Calculations on hexagonal SiC (4H, P6₃mc) with 1.3×10²¹ Be atoms/cm³ occupying 2.78% of the Si positions (neutral dopant in a periodic supercell, hexagonal site with 4 C neighbors, undoped r2SCAN lattice parameters, 3m site symmetry, without SOC) with HSE06 on r2SCAN geometries (remark: not checked against measurements; another form is close in energy, and other methods may prefer it; its carriers are neither clearly free nor bound; the valence band edge is ill-defined) yield a theoretical centre of gravity of the majority-spin impurity band in the band gap above the top of the valence band of 0.10 eV, a theoretical lower edge of the spin-up (majority) impurity band in the bandgap relative to E_V of 0.00 eV, a theoretical majority-spin in-gap impurity band maximum above the valence band edge of 0.30 eV, a fractional occupancy f of the majority-spin impurity band within the gap of 50 %, a fraction of the majority-spin in-gap impurity band localized on Be of 4 % and an in-gap IB weight on the NN atoms of Be (majority spin, ↑) of 30 %.
With TASK on r2SCAN geometries, we obtain for GaAs (F-43m) with Zr on 6.25% of the Ga sites (1.4×10²¹ cm⁻³) (periodic array of neutral dopants, at the undoped r2SCAN lattice, no spin-orbit coupling) (remark: not checked against measurements) a theoretical centre of gravity of the majority-spin impurity band in the band gap above the top of the valence band of 1.51 eV, a theoretical lower edge of the spin-up (majority) impurity band in the bandgap relative to E_V of 1.30 eV, a theoretical majority-spin in-gap impurity band maximum above the valence band edge of 1.65 eV, a fractional occupancy f of the majority-spin impurity band within the gap of 50 %, a fraction of the majority-spin in-gap impurity band localized on Zr of 70 % and an in-gap IB weight on the NN atoms of Zr (majority spin, ↑) of 4 %.
With HSE06 on r2SCAN+rVV10 geometries, we obtain for 2H-MoS2 (space group P63/mmc) with Br replacing 2.08% of the S atoms (7.7×10²⁰ cm⁻³) (3D bulk layered phase, charge-neutral ordered dopants, undoped r2SCAN+rVV10 cell, 3m dopant site, no spin-orbit) (remark: not checked against measurements; another form is close in energy, and other methods may prefer it; its carriers are neither clearly free nor bound) a theoretical centre of gravity of the majority-spin impurity band in the band gap above the top of the valence band of 1.23 eV, a theoretical lower edge of the spin-up (majority) impurity band in the bandgap relative to E_V of 1.00 eV, a theoretical majority-spin in-gap impurity band maximum above the valence band edge of 1.30 eV, a fractional occupancy f of the majority-spin impurity band within the gap of 50 %, a fraction of the majority-spin in-gap impurity band localized on Br of 8 % and an in-gap IB weight on the NN atoms of Br (majority spin, ↑) of 61 %.
Calculations on rutile GeO2 (P42/mnm) with Nb/(Nb+Ge) = 4.17% (1.5×10²¹ cm⁻³) (periodic neutral impurities, r2SCAN lattice of the undoped host, spin-orbit coupling neglected) with r²SCAN (remark: not checked against measurements) yield a theoretical centre of gravity of the majority-spin impurity band in the band gap above the top of the valence band of 2.41 eV, a theoretical lower edge of the spin-up (majority) impurity band in the bandgap relative to E_V of 2.39 eV, a theoretical majority-spin in-gap impurity band maximum above the valence band edge of 2.42 eV, a fractional occupancy f of the majority-spin impurity band within the gap of 100 %, a fraction of the majority-spin in-gap impurity band localized on Nb of 79 % and an in-gap IB weight on the NN atoms of Nb (majority spin, ↑) of 4 %.
With r²SCAN, we obtain for Sn-doped GaN (P63mc, 2.78% of N sites substituted, 1.2×10²¹ cm⁻³) (periodic neutral impurities, r2SCAN lattice of the undoped host, spin-orbit coupling neglected) (remark: not checked against measurements) a theoretical centre of gravity of the majority-spin impurity band in the band gap above the top of the valence band of 1.31 eV, a theoretical lower edge of the spin-up (majority) impurity band in the bandgap relative to E_V of 0.88 eV, a theoretical majority-spin in-gap impurity band maximum above the valence band edge of 1.73 eV, a fractional occupancy f of the majority-spin impurity band within the gap of 100 %, a fraction of the majority-spin in-gap impurity band localized on Sn of 34 % and an in-gap IB weight on the NN atoms of Sn (majority spin, ↑) of 23 %.